Task: estimate the PET-OMAD-S (machine-learned potential) result for ZrSi2 (Fddd) (+3% biaxial strain in the (001) plane).
Answer: energy difference ΔE with respect to the unstrained lattice 20.10 meV atom⁻¹ and mean in-plane stress σ∥ (positive = tensile) 6.279 GPa

Task: estimate the HSEsol result for AgLi2CuS2 (P-6m2) (at 8 GPa).
Answer: theoretical band-gap energy 1.2 eV